Calculated properties

At the r2SCAN level, La1 Mg8 [#139] shows an interband contribution to ε<sub>2</sub> at 3 eV of 8.6 and an interband contribution to ε<sub>2</sub> at 5 eV of 1.3.

At the r2SCAN level, Al3 Ca2 Zn1 [#8] shows an interband contribution to ε<sub>2</sub> at 3 eV of 16 and an interband contribution to ε<sub>2</sub> at 5 eV of 4.2.

According to r2SCAN, CuSe [F-43m] has an interband contribution to ε<sub>2</sub> at 0.5 eV of 12, an interband contribution to ε<sub>2</sub> at 0.75 eV of 23, an interband contribution to ε<sub>2</sub> at 1 eV of 6.9, an interband contribution to ε<sub>2</sub> at 1.25 eV of 3.3, an interband contribution to ε<sub>2</sub> at 1.5 eV of 1.7 and an interband contribution to ε<sub>2</sub> at 2 eV of 0.84.

According to r2SCAN, B2 Ga1 Ta5 [#140] has an interband contribution to ε<sub>2</sub> at 3 eV of 14 and an interband contribution to ε<sub>2</sub> at 5 eV of 11.

At the r2SCAN level, Ag1 Au2 Sr3 [#65] shows an interband contribution to ε<sub>2</sub> at 0.5 eV of 12, an interband contribution to ε<sub>2</sub> at 0.75 eV of 4.1, an interband contribution to ε<sub>2</sub> at 1 eV of 4.0, an interband contribution to ε<sub>2</sub> at 1.25 eV of 4.4, an interband contribution to ε<sub>2</sub> at 1.5 eV of 4.4 and an interband contribution to ε<sub>2</sub> at 2 eV of 6.4.

At the r2SCAN level, B4 Sc1 W1 [#191] shows an interband contribution to ε<sub>2</sub> at 0.5 eV of 32, an interband contribution to ε<sub>2</sub> at 0.75 eV of 28, an interband contribution to ε<sub>2</sub> at 1 eV of 23, an interband contribution to ε<sub>2</sub> at 1.25 eV of 19, an interband contribution to ε<sub>2</sub> at 1.5 eV of 19 and an interband contribution to ε<sub>2</sub> at 2 eV of 19.

At the r2SCAN level, Ga1 Ir1 Pd1 Zn1 [#99] shows an interband contribution to ε<sub>2</sub> at 3 eV of 11 and an interband contribution to ε<sub>2</sub> at 5 eV of 6.9.

According to r2SCAN, Hf5Sn2 [Cmcm] has an interband contribution to ε<sub>2</sub> at 0.5 eV of 53, an interband contribution to ε<sub>2</sub> at 0.75 eV of 41, an interband contribution to ε<sub>2</sub> at 1 eV of 32, an interband contribution to ε<sub>2</sub> at 1.25 eV of 23, an interband contribution to ε<sub>2</sub> at 1.5 eV of 22 and an interband contribution to ε<sub>2</sub> at 2 eV of 20.